Calculated properties

Formula; Symmetry; Functional; Result
SrInP; P3m1; r²SCAN+rVV10; "ab-plane effective electron mass 0.37 m_0; conduction-band effective mass along c 0.55 m_0"
PbTl₂SiTe₄; I-42m; r²SCAN+rVV10; "ab-plane effective electron mass 0.73 m_0; conduction-band effective mass along c 0.33 m_0"
Ta₂S₃; P6₃22; r2SCAN; "ab-plane effective electron mass 0.88 m_0; conduction-band effective mass along c 0.50 m_0"
Bi₃Sr₆Sb; P2₁/c; r²SCAN+rVV10; "electron effective mass at 13° from the normal to the ab plane 0.13 m_0; electron effective mass along b 0.15 m_0; me* (13° from [100]) 0.16 m_0"
Al₂AuAgO₄; P-6m2; r2SCAN; "ab-plane effective electron mass 1.2 m_0; conduction-band effective mass along c 0.29 m_0"
NpDyBa₂O₆; C2/m; r2SCAN; "me* (15° from [10−1]) 12 m_0; me* (20° from [101]) 14 m_0; electron effective mass along b 25 m_0"
In₃Tl₂RbF₁₂; R-3m; r2SCAN; "ab-plane effective electron mass 0.74 m_0; conduction-band effective mass along c 0.65 m_0"
Lu₂Na₂B₂TeO₁₀; P2₁/c; r2SCAN; "electron effective mass at 4° from the normal to the ab plane 0.57 m_0; electron effective mass along b 0.66 m_0; me* (4° from [100]) 0.91 m_0"
BiNaSeS; R3m; r²SCAN+rVV10; "ab-plane effective electron mass 0.17 m_0; conduction-band effective mass along c 1.8 m_0"
IrLi₆KO₆; R-3m; r2SCAN; "ab-plane effective electron mass 16 m_0; conduction-band effective mass along c 21 m_0"
InF; Pbcm; r²SCAN+rVV10; "conduction-band effective mass along c 0.24 m_0; electron effective mass along b 0.32 m_0; electron effective mass me* along the a direction 0.50 m_0"
ordered K₀.₅Li₀.₅HgCl₃; R-3; r²SCAN+rVV10; "ab-plane effective electron mass 0.55 m_0; conduction-band effective mass along c 0.98 m_0"
Sn₅Ni₅Nb₄; I-4; r2SCAN; "ab-plane effective electron mass 0.84 m_0; conduction-band effective mass along c 0.89 m_0"
Y6RhBr10; P-1; r²SCAN+rVV10; "me* (15° from [01−1]) 5.1 m_0; me* (22° from [100]) 8.1 m_0; me* (14° from [111]) 15 m_0"
Mg₂AgCs₃Cl₈; P-3m1; r²SCAN+rVV10; "ab-plane effective electron mass 0.47 m_0; conduction-band effective mass along c 0.56 m_0"
ordered Mg₀.₅Hg₀.₅Se; P1; r²SCAN+rVV10; "me* (11° from [01−1]) 0.15 m_0; me* (20° from [1−1−1]) 0.18 m_0; me* (29° from [100]) 0.27 m_0"
UPbLiS₄; Imma; r2SCAN; "electron effective mass along b 5.6 m_0; conduction-band effective mass along c 9.2 m_0; electron effective mass me* along the a direction 14 m_0"
OsCa₂Li₃O₆; C2/m; r2SCAN; electron effective mass me* along the a direction 3.7 m_0
Pd(O2)Cl2; P-1; r²SCAN+rVV10; "electron effective mass me* along the a direction 0.67 m_0; conduction-band effective mass along c 9.8 m_0"
CaMg2VF8; Cmmm; r²SCAN+U; "conduction-band effective mass along c 0.55 m_0; electron effective mass me* along the a direction 0.56 m_0; electron effective mass along b 0.57 m_0"
Zn₃TeSe₂; Cc; r²SCAN+rVV10; "me* at 30° from c 0.13 m_0; electron eff. mass (30° off the (100) normal) 0.13 m_0; electron effective mass along b 0.13 m_0"
C₁₆H₁₆O₂S; P-1; r²SCAN+rVV10; "me* (7° from [1−10]) 2.2 m_0; me* (3° from [110]) 8.8 m_0; effective electron mass along c* 38 m_0"
SrCu2O2; I41/amd; r2SCAN; "ab-plane effective electron mass 0.43 m_0; conduction-band effective mass along c 0.55 m_0"
UAc₂Cs₂S₆; C2/m; r²SCAN+rVV10; "electron effective mass me* along the a direction 6.0 m_0; electron effective mass along b 13 m_0"